DFT results

SnS-type monolayer SnGeTe₂ with Ge and Te in the upper half and Sn and Te in the lower half, diagonally polarized form, fully relaxed / r²SCAN+rVV10 (remark: not checked against measurements) / energy relative to the polar form 23.80 meV per 4-atom cell
monolayer SnS in the SnS-type structure, at +4% strain along the armchair axis with the other axis held, in a form that is relaxed from a start with the two planes slid opposite ways, and the metals close together between the chalcogens, on the polar form's lattice / r²SCAN+rVV10 (remark: not checked against measurements) / energy relative to the polar form 295.13 meV per 4-atom cell
SnS-type GeSe monolayer, at +2% biaxial strain, in a form that is relaxed from a start with the two planes slid opposite ways, and the metals close together between the chalcogens, on the polar form's lattice / PBEsol (remark: not checked against measurements; the gap closes, so it's sensitive to the k-mesh) / energy relative to the polar form 120.01 meV per 4-atom cell
SnS-type monolayer SiGeS₂ with Si and S in the upper half and Ge and S in the lower half, undisplaced configuration, polar-phase lattice constants / PBEsol (remark: not checked against measurements; the gap closes away from the polar form, so it's sensitive to the k-mesh) / energy relative to the polar form 634.35 meV per 4-atom cell
SnSiSeTe monolayer of the SnS structure type whose top side carries Si and Se and whose bottom side carries Sn and Te, in a form that is relaxed from a start with the two planes slid opposite ways, and the metals close together between the chalcogens, on the polar form's lattice / LDA (remark: not checked against measurements; the gap closes away from the polar form, so it's sensitive to the k-mesh) / energy relative to the polar form -413.78 meV per 4-atom cell
an SnS-type monolayer of Sn2STe (Sn and S above, Sn and Te below), in a form with no polar shift, on its own relaxed lattice / LDA (remark: not checked against measurements; the gap closes away from the polar form, so it's sensitive to the k-mesh) / energy relative to the polar form 58.05 meV per 4-atom cell
PbGeSSe monolayer of the SnS structure type whose top side carries Ge and S and whose bottom side carries Pb and Se, diagonally polarized form, fully relaxed / r²SCAN+rVV10 (remark: not checked against measurements) / energy relative to the polar form 57.87 meV per 4-atom cell
SnSiSSe monolayer of the SnS structure type whose top side carries Si and Se and whose bottom side carries Sn and S, undisplaced configuration, polar-phase lattice constants / PBEsol (remark: not checked against measurements) / energy relative to the polar form 73.21 meV per 4-atom cell
an SnS-type monolayer of GeS, at +2% biaxial strain, in a form that is relaxed from a start with the two planes slid opposite ways, and the metals close together between the chalcogens, on the polar form's lattice / r²SCAN (remark: not checked against measurements) / energy relative to the polar form 53.13 meV per 4-atom cell
an SnS-type monolayer of Pb2STe (Pb and S above, Pb and Te below), in a form with the polar displacement turned along the zigzag axis, on the polar form's lattice / r²SCAN (remark: not checked against measurements) / energy relative to the polar form 52.31 meV per 4-atom cell